Calculated properties

Calculations on a neutral Nb-on-Fe antisite in NbFeCo4 (space group F-43m) (24-atom cell, from the pure elements) with GGA-PBEsol yield a formation energy E_f of -0.35 eV.